Compound  Symmetry  Theory  Curie–Weiss θ [K]
Sr2LaRuO6  C2/m  DFT (r2SCAN)  -155